DFT results

vapor-phase elimination of atomic O from PtOBr2 to give PtBr2; B2GP-PLYP-D3(BJ)//ωB97X-D3(BJ) (remark: not checked against measurements; a ground state's spin is unsure); bond dissociation energy at 0 K: 2.64 eV
polar orthorhombic (Pca21) Hf0.5Zr0.5O2 with Sn on 6.25% of the cation sites, biaxially strained (+2%) (001) film, one Hf15Zr15Sn2O64 special quasi-random supercell, monodomain state, direction 1 the long axis and direction 3 the polar axis, with P measured from fluorite; LDA (remark: not checked against measurements); C44: 85 GPa; C55: 74 GPa; C66: 111 GPa
F–H bond cleavage in adsorbed HF on Cu(111), leaving F* and H*; rev-vdW-DF2 (remark: this method missed its lab check); barrier height from the adsorbed reactant to the transition state: 0.85 eV; energy of the activated complex relative to the reactant in the gas phase: 0.70 eV
bare Mo(110), reaction Hf(NMe2)4 → Hf(NMe2)3* + NMe2* (Hf(NMe2)4 = tetrakis(dimethylamido)hafnium), 1.12 nm² cell; r2SCAN+rVV10; Hf–N separation at the saddle point for the bond that breaks: 2.89 Å; lower limit on the imaginary-mode wavenumber at the TS: 40 cm^-1
wurtzite AlN with Hf on 8.33% of the cation sites and C on 8.33% of the anion sites, stress-free, one quasi-random Al44Hf4C4N44 cell; r²SCAN; static k value perpendicular to the c-axis at fixed strain: 8.63; ε∥(0) for E ∥ c at fixed strain: 13.31
loss of a C atom from CH3NC* to the Al-terminated RuAl(100) surface, leaving CH3N* + C*; harmonic transition-state theory on r2SCAN+rVV10//rev-vdW-DF2 (remark: the same calculation in rev-vdW-DF2 missed its lab check on barriers); log10 of the forward rate constant in s⁻¹ at 200 °C: -0.3; log10 of the forward rate constant in s⁻¹ at 300 °C: 2.1; log10 of the forward rate constant in s⁻¹ at 400 °C: 3.8; log10 of the backward rate constant in site⁻¹ s⁻¹ at 300 °C and unit coverages: 5.6
reduced-density amorphous SiO2, one H2 molecule, one amorphous cell, at its Si9O9 ring bottleneck, nearest atom 2.32 Å from the center in the gas-free matrix, minimum penetrant–matrix distance H–O 2.15 Å; r2SCAN+rVV10 (remark: the glass is a bond-switching model); jump length across the barrier: 3.4 Å; max. net displacement of a matrix atom in the diffusion jump: 0.1 Å; single-jump Ea from the less stable side (coarser settings): 0.20 eV; single-jump Ea from the more stable side (coarser settings): 0.24 eV
gas-phase reaction Nb(OiPr)5 → NbH(OiPr)4 + Me2CO; r2SCAN-D4//PBE0-D3(BJ) (remark: not checked against measurements; the saddle lies below the separated products); one-step enthalpy of the transition state relative to the reactants at 298 K: 148.0 kJ mol⁻¹
transformation of Si(NH2)3(NHSi(OH)3) into SiF(NH2)3 and Si(OH)3(NH2) by reaction with HF under aqueous conditions, non-ionized species at 1 mol·L⁻¹ in pure water, solvent not modeled explicitly; LC-ωPBE-D3(BJ)/SMD//B3LYP-D4 (remark: checked against only a few measurements; the continuum hydrates HF too weakly); change in Gibbs energy on reaction at 25 °C: -79.8 kJ mol⁻¹
h-BN, Zn in an interstitial position; r2SCAN+rVV10 (remark: the spin is unsure; a lower state may be missing); unpaired electron count at charge +2: 0.0; unpaired electron count at charge +1: 1; unpaired electron count at charge 0: 0.0; unpaired electron count at charge -1: 1; m_loc(Zn), q = +1, PAW-sphere projection: 0.39 μ_B; m_loc(Zn), q = -1, PAW-sphere projection: 0.14 μ_B
hexagonal Hf [P63/mmc, #194], Zn substituting for Hf at the I2 intrinsic stacking fault on (0001); r²SCAN; nearest-neighbour distance of Zn at the site closest to the fault plane: 3.115 Å; Zn nearest-neighbour distance far from the fault plane: 3.084 Å; ΔV_rel at a site remote from the fault plane: -8.1 Å^3
InGaZnO4 (amorphous), Zn atom (bonded to 4 O; to 5 O without the defect; 2.42 Å from the defect) at an O vacancy (charge 0; the missing O was bonded to 2 In, 1 Ga and 1 Zn; nearest metals In at 2.0 Å, In at 2.1 Å, Ga at 2.4 Å, Zn at 2.4 Å and In at 3.2 Å); r²SCAN (remark: not checked against measurements; a learned potential made the glass; with the core hole its sign may differ); initial-state Zn 1s core-level shift (CLS) from the mean Zn binding energy in the defect-free film: 0.34 eV; Zn 1s binding energy shift in the initial-state approximation, relative to the same atom without the defect: 0.14 eV